Simulation summary

At the strained cells' levels (r2SCAN, without spin-orbit coupling) level, NaPt2Se3 (space group P63mc) shows an electrons' deformation potential of 0.8 eV.

At the strained cells' levels (r2SCAN, without spin-orbit coupling) level, tetragonal MgAs2 (space group I4122, tetragonal) shows an electrons' deformation potential of 1.7 eV.

At the strained cells' levels (r2SCAN, without spin-orbit coupling) level, monoclinic ordered AgAlTe0.5S1.5 (space group C2, monoclinic) shows an electrons' deformation potential of 3.6 eV.

According to strained cells' levels (r2SCAN, without spin-orbit coupling), Cu2SiSe3 (space group Cc) has an electrons' deformation potential of 6.8 eV.

At the strained cells' levels (r2SCAN, without spin-orbit coupling) level, InGa3O6 (space group R3) (temperature: 900, bands: hse06, carriers: electrons, doping: 19) shows an electrons' deformation potential of 8.6 eV.

At the strained cells' levels (r2SCAN, without spin-orbit coupling) level, rhombohedral Bi3ScO6 (space group R-3, rhombohedral) shows an electrons' deformation potential of 1.3 eV.

At the strained cells' levels (r2SCAN, without spin-orbit coupling) level, monoclinic ordered AgInTe1.5Se0.5 (space group C2, monoclinic) shows an electrons' deformation potential of 4.9 eV.

At the strained cells' levels (r2SCAN, without spin-orbit coupling) level, monoclinic Tl2ThTe3 (space group C2/m, monoclinic) shows an electrons' deformation potential of 1.2 eV.

At the strained cells' levels (r2SCAN, without spin-orbit coupling) level, Ba3In2P4 (space group C2/c) shows an electrons' deformation potential of 2.0 eV.

According to strained cells' levels (r2SCAN, without spin-orbit coupling), tetragonal Ga2TeS2 (space group I41md, tetragonal) has an electrons' deformation potential of 1.0 eV.

According to strained cells' levels (r2SCAN, without spin-orbit coupling), tetragonal La2ZnO4 (space group P42/ncm, tetragonal) (temperature: 900, bands: hse06, carriers: electrons, doping: 19) has an electrons' deformation potential of 2.5 eV.

At the strained cells' levels (r2SCAN, without spin-orbit coupling) level, rhombohedral CdGaSbS (space group R3m, rhombohedral) (temperature: 300, bands: hse06, carriers: electrons, doping: 18) shows an electrons' deformation potential of 4.5 eV.

According to strained cells' levels (r2SCAN, without spin-orbit coupling), tetragonal ZnAl2GeN4 (space group I-42m, tetragonal) has an electrons' deformation potential of 6.1 eV.

According to strained cells' levels (r2SCAN, without spin-orbit coupling), 3R-copper(I) gallium oxide has an electrons' deformation potential of 7.6 eV.

According to strained cells' levels (r2SCAN, without spin-orbit coupling), tetragonal AgCuCdSiSe4 (space group I-4, tetragonal) (temperature: 600, bands: hse06, carriers: electrons, doping: 19) has an electrons' deformation potential of 5.5 eV.

According to strained cells' levels (r2SCAN, without spin-orbit coupling), CaAg2GeS4 (space group P-42m) has an electrons' deformation potential of 3.0 eV.